{"formula": "CrO10Si4Zn", "sg": "P4/ncc, tetragonal", "xc": "vdW-DF-cx", "maximum atom-resolved spin moment [Bohr magnetons]": 3.679}